First-principles data

Calculations on Mg2La3In (space group C2/m) with DFT-LDA yield a DOS within ~0.4 eV of EF of 1.019 states/eV per atom.